Calculated properties

With r2SCAN, we obtain for W3Zr3Y6N16 (#6) a magnetic moment per atom of 0.00 μB/atom.
With r2SCAN, from the optical spectrum, we obtain for Sc5O6 (#12) a free-carrier plasma frequency ω_p of 4.60 eV.
With HSE06, we obtain for MoHg2O4 (#13) a calculated direct band gap of 3.48 eV and a calculated fundamental gap including spin–orbit effects of 3.01 eV.
With G0W0 from r2SCAN, we obtain for HgBaKSbO6 (#216) a reduction in band dispersion at E_F by G₀W₀ corrections to r²SCAN of -3 %, a G0W0 occupied bandwidth (r2SCAN starting point) of 7.34 eV and a Z(E_F) from r2SCAN-based G0W0 of 0.54.
Calculations on ordered Ta0.5Nb0.5N (#174) with r2SCAN yield a V/N of 11.4 A^3/atom.
With r2SCAN+rVV10, we obtain for rhombohedral GeTe (12-32) a surface energy σ of 0.45 J m-2.
With r2SCAN, we obtain for TaZrN (#129) a ρ of 10.95 g/cm^3, a decomposition energy ΔE_d (compound minus competing phases) of 33 meV per atom, an energy of cohesion of 7.42 eV/atom and a D(E_F) of 0.47 per eV per atom.
With r2SCAN, we obtain for Al2CuSi2As5 (1-10) (#1) (remark: may be polar) a surface energy σ of 0.83 J m-2.
Calculations on CsBr3 (P63/mmc) with HSE06+D3 yield a calculated E_gap of 1.45 eV.
With r2SCAN, we obtain for Al4Ir (#12) a ρ of 6.07 g/cm^3, a decomposition energy ΔE_d (compound minus competing phases) of 65 meV per atom, an energy of cohesion of 4.83 eV/atom and a D(E_F) of 0.21 per eV per atom.
Calculations on Be3ZnTe4 (#215) with r2SCAN+rVV10 yield a modulus of elasticity in shear of 37 GPa and an E of 91 GPa.
Calculations on GaCu3 (#194) with r2SCAN, at 300 K with vibrations yield a r2SCAN volume at 300 K including vibrational effects of 12.34 A^3/atom.
Calculations on ZrBaTeO6 (#149) with PBE0 yield a calculated E_gap of 5.22 eV.
Calculations on Pd2CuO3 (#131) (temperature: 300) with Boltzmann equation in PET-MAD, on a structure that the potential relaxed and DFT didn't yield a proportion of heat-carrying phonon scattering due to 4-phonon interactions at 300 K (Peierls-Boltzmann equation, machine-learning force field) of 8.1 %, a Λ at κ_cum/κ_L = 0.5 (MLP-based phonon BTE, 300 K) of 120.9 nm, an aa component of the lattice thermal conductivity tensor at 300 K (phonon Boltzmann equation, ML interatomic potential) of 27.65 W/mK, a bb component of the lattice thermal conductivity tensor at 300 K (BTE with MLIP force constants) of 27.65 W/mK and a MLIP-based BTE lattice thermal conductivity along c at 300 K of 37.87 W/mK.
Calculations on SnHf3O8 (#3) with r2SCAN yield a magnetic moment per atom of 0.00 μB/atom.
With r2SCAN, we obtain for Nb4MgN4 (#166) a modulus of elasticity in shear of 148 GPa and an E of 374 GPa.
With Boltzmann equation in the hybrid HSE06, we obtain for Ca2PtO4 (Pbca) a proportion of lattice thermal conductivity due to interband phonon tunnelling at 300 K (Boltzmann transport, HSE06) of 13.00 %, a HSE06 anisotropy ratio (max/min) of the lattice thermal conductivity at 300 K of 1.4, a phonon thermal conductivity κ_ph at 300 K in the direction of poorest heat conduction, calculated with HSE06 of 3.54 W/mK, a mode-averaged phonon linewidth normalized by frequency at 300 K with the HSE06 hybrid functional of 3.4 % and an average κ_L at 300 K (HSE06, BTE) of 4.33 W/mK.
With r2SCAN, we obtain for Pt5P5HS5Cl2 (Cc) a V/N of 20.7 A^3/atom.
Calculations on ZrY2N3 (#12) with r2SCAN yield a ΔE_f of -1.97 eV/atom.
Calculations on TaTi3HfN5 (#8) with linear response in r2SCAN yield a λ_ep of 0.99.
With r2SCAN, we obtain for YCa2C6 (10-1) (#12) a surface energy σ of 0.72 J m-2.
With r2SCAN, we obtain for Be2MnAs2 (#164) a compression modulus of 85 GPa.
Calculations on Sn2In4Hg2Mn (#10) with r2SCAN yield a ρ of 8.36 g/cm^3, a decomposition energy ΔE_d (compound minus competing phases) of 39 meV per atom, an energy of cohesion of 2.24 eV/atom and a D(E_F) of 0.42 per eV per atom.
Calculations on In5YAs6 (#8) with r2SCAN yield a modulus of elasticity in shear of 20 GPa and an E of 54 GPa.